Computed values

With MS-PBEl, we obtain for the (001) surface of Zr2Nb2C3 (C2/m) (10.7 Å film) a WF of 3.43 eV.
Calculations on a (001)-oriented monoclinic Ta2Pt4Ni3 surface (C2/m) (22.6 Å film) with DFT (PBEsol) yield a WF of 4.91 eV.